IrNiO₄(001) surface in P2/c, 10.0 Å thick film by LDA -> density of states within about 0.2 eV of the Fermi level 0.805 states/eV per atom, spin polarisation near the Fermi level -6.08 %, largest spin moment on one atom 0.445 μB
MgCdZnO₃ in C2/m, Ca atom occupying a Mg lattice site, 1/6 substitution by HSE06 (remark: doubtful: it includes the strain energy of another functional's geometry) -> substitution energy -0.58 eV
Ga₂AlN₂As in Pm, neutral antisite As on the Ga sublattice (site 1 of 4), 24-site supercell, all Δμ = 0 relative to the elemental phases by rev-vdW-DF2 (remark: doubtful: it includes the strain energy of another functional's geometry) -> formation energy 2.72 eV
Na₂CdSnSe₄ in I4̄2m by r2SCAN -> volume 25.5 Å³ per atom
Heusler NbRu₂Al, Fe atom occupying an Al lattice site, 1/8 substitution by r2SCAN -> substitution energy 2.28 eV
Ag6ZnSn2 in Immm, neutral Ag vacancy (10-fold site), 27-atom cell, from the pure elements by r²SCAN+rVV10 -> formation energy 0.72 eV
Ti3Bi in I4/mcm by r²SCAN+D3(BJ)+SOC (remark: doubtful: it includes the strain energy of another functional's geometry) -> formation energy -0.13 eV per atom
Cs₂TaF₂Br₄ in C2/m by BEEF-vdW -> density of states within about 0.2 eV of the Fermi level 0.534 states/eV per atom
Ba₄SnGeO₈ in Pm by PBEsol -> hole mass (harmonic mean over directions) 1.087 m_e, energy of mixing from Ba2GeO4 and Ba2SnO4 in the Ama2 structure 5.261 meV/atom
NaTaBr₆ in C2/m, atomically thin sheet, thickness of 2 layers by r²SCAN+D3(BJ) (remark: doubtful) -> electron effective mass 1.67 electron masses
Zn2Mo3O8 in P63mc, Mn substituting for Zn (6-fold site), 1 in 4 by PBEsol -> net spin moment of the cell 4.994 μB, largest spin moment on one atom 4.040 μB
Pd₂PtSn₂(100) surface in Cmc2₁, 6.5 Å thick film by PBEsol -> calculated band gap 0.00 eV